We ran rev-vdW-DF2//r2SCAN+rVV10 on tetrakis(tert-butoxo)hafnium adsorbed on a full inhibitor layer of bis(dimethylamino)dimethylsilane (bound by SiMe2(NMe2)2 → SiC6H17N2* + ½ H2; 1.9 per nm²), less one molecule per cell, on Ru(0001) (clean surface) (1.57 nm² supercell) (remark: not checked against measurements) and found that its energy of molecular adsorption, with negative values meaning bound is -1.20 eV.
When TaCl5 adsorbed on amorphous SiO2 with 4.1 OH per nm² (1.45 nm² cell) is calculated with optB88-vdW//r2SCAN+rVV10 (remark: not checked against measurements; one patch of a glass that a learned potential made; the slab has a lower form), the energy of molecular adsorption, with negative values meaning bound is -1.18 eV.
When Mo(CO)6 adsorbed on a full inhibitor layer of hexafluoroacetylacetone (enol) (bound by Hhfac + OH* → C5HO2F6* + H2O; 2.7 per nm²), less one molecule per cell, on amorphous Al2O3 with 7.2 OH/nm² (1.11 nm² supercell) is calculated with ωB97M-V//r2SCAN+rVV10 (remark: not checked against measurements; one patch of a glass that a learned potential made; the slab has a lower form), the energy of molecular adsorption, with negative values meaning bound is -0.59 eV.
When tetrakis(dimethylamido)hafnium adsorbed on a full inhibitor layer of bis(dimethylamino)dimethylsilane (bound by SiMe2(NMe2)2 + 2 H* → SiC4H13N* + C2H7N; 2.0 per nm²) on amorphous WO3 with 4.1 OH per nm² (a model of tungsten's native oxide) (1.46 nm² cell) is calculated with HSE06-D3(BJ)//r2SCAN+rVV10 (remark: not checked against measurements; one patch of a glass that a learned potential made; other bonds change too), the energy of molecular adsorption, with negative values meaning bound is -0.83 eV.
When bis(ethylcyclopentadienyl)ruthenium adsorbed on a full inhibitor layer of pyridine (bound by pyridine → C5H4N* + ½ H2; 4.7 per nm²), less one molecule per cell, on W(110) (clean surface) (1.48 nm² supercell) is calculated with r2SCAN+rVV10 (remark: not checked against measurements), the energy of molecular adsorption, with negative values meaning bound is -1.30 eV.
When HfCl4 adsorbed on a full inhibitor layer of (dimethylamino)trimethylsilane (bound by SiMe3(NMe2) + H* → SiC3H9* + C2H7N; 3.4 per nm²), less one molecule per cell, on amorphous InGaZnO4 with 6.9 OH/nm² (1.16 nm² supercell) is calculated with r2SCAN+rVV10 (remark: not checked against measurements; it binds more strongly between the inhibitors; one patch of a glass that a learned potential made; the slab has a lower form), the energy of molecular adsorption, with negative values meaning bound is -0.51 eV.
When benzenethiol adsorbed on amorphous Si3N4 with 4.3×10¹⁴ cm⁻² NH2 and 4.3×10¹⁴ cm⁻² NH (1.16 nm² supercell) is calculated with r2SCAN+rVV10 (remark: not checked against measurements; one patch of a glass that a learned potential made; the slab has a lower form), the energy of molecular adsorption, with negative values meaning bound is -0.82 eV.
When bis(cyclopentadienyl)cobalt adsorbed on a full inhibitor layer of (dimethylamino)trimethylsilane (bound by SiMe3(NMe2) → SiC5H14N* + ½ H2; 2.0 per nm²), less one molecule per cell, on Co(0001) (clean surface) (1.47 nm² supercell) is calculated with rev-vdW-DF2//r2SCAN+rVV10 (remark: not checked against measurements), the energy of molecular adsorption, with negative values meaning bound is -1.14 eV.
We ran rev-vdW-DF2//r2SCAN+rVV10 on bis(ethylcyclopentadienyl)ruthenium adsorbed on a full inhibitor layer of trimethoxy(propyl)silane (bound by Si(nPr)(OMe)3 → SiC5H13O2* + CH2O* + ½ H2; 2.0 per nm²), less one molecule per cell, on Mo(110) (clean surface) (1.54 nm² supercell) (remark: not checked against measurements) and found that its energy of molecular adsorption, with negative values meaning bound is -1.50 eV.
We ran rev-vdW-DF2//r2SCAN+rVV10 on (cyclopentadienyl)tris(dimethylamido)hafnium adsorbed on a full inhibitor layer of butylphosphonic acid (bound by BuPO3H2 + OH* → PC4H10O3* + H2O; 3.3 per nm²) on amorphous HfO2 with 6.7 OH/nm² (1.19 nm² supercell) (remark: not checked against measurements; one patch of a glass that a learned potential made) and found that its energy of molecular adsorption, with negative values meaning bound is -0.78 eV.
When HfCl4 adsorbed on a full inhibitor layer of 2,2,6,6-tetramethyl-3,5-heptanedione (enol) (bound by Hthd → C11H19O2* + ½ H2; 1.3 per nm²) on bare Cu(111) (1.48 nm² cell) is calculated with r2SCAN+rVV10 (remark: not checked against measurements; the inhibitors move aside, over an unknown barrier), the energy of molecular adsorption, with negative values meaning bound is -0.55 eV.
We ran rev-vdW-DF2//r2SCAN+rVV10 on 3-hexyne adsorbed on hydroxylated m-ZrO2(-111) with 4.5 bridging OH/nm² (1.33 nm² supercell) (remark: not checked against measurements) and found that its energy of molecular adsorption, with negative values meaning bound is -0.67 eV.